Calculated properties

| formula | space group | functional | result |
|---|---|---|---|
| CsCoO2 | C2/c | r2SCAN+U | mass density 5.14 g/cm³ |
| Hf4Ta2V7Mo5 | C2/m | PBE | mass density 10.60 g/cm³; formation energy ΔEcp relative to the most competing phases 8 meV per atom; cohesion energy 6.31 eV per atom; density of states at the Fermi energy 1.01 per eV per atom |
| IrSeBr | C2/m | r2SCAN+D4 | mass density 8.47 g/cm³ |
| Cu7Al7Cr6Se20 | C2 | r2SCAN+rVV10 | mass density 4.75 g/cm³; formation energy ΔEcp relative to the most competing phases 146 meV per atom; cohesion energy 3.92 eV per atom; density of states at the Fermi energy 0.25 per eV per atom |
| SrCr2O4 | Pmmn | r2SCAN+U | mass density 4.82 g/cm³; formation energy ΔEcp relative to the most competing phases -82 meV per atom |
| Fe5CoP2 | P1 | r2SCAN | mass density 7.39 g/cm³; formation energy ΔEcp relative to the most competing phases 33 meV per atom; cohesion energy 4.62 eV per atom; density of states at the Fermi energy 0.64 per eV per atom |
| BeSnP2 | I-42d | r2SCAN | mass density 3.96 g/cm³; formation energy ΔEcp relative to the most competing phases 4 meV per atom |
| Ni3Fe3Nb2O12 | P1 | r2SCAN | mass density 5.73 g/cm³; cohesion energy 5.66 eV per atom |